Calculated properties

* AlGa₇B₁₆ [P6/mmm, No. 191]: r2SCAN meta-GGA (remark: doubtful: the cell and its end members may not have kept one structure) energy relative to the composition-weighted average of AlB₂ and GaB₂ in their P6/mmm forms 6.591 meV atom⁻¹
* Al3GaB8 [Fmmm]: PET-OMAD-S (machine-learned potential) energy relative to the composition-weighted average of AlB₂ and GaB₂ in their P6/mmm forms 19.26 meV atom⁻¹
* AlGaB₄ [Immm, No. 71]: RPA@r²SCAN energy relative to the composition-weighted average of AlB₂ and GaB₂ in their P6/mmm forms 11.39 meV atom⁻¹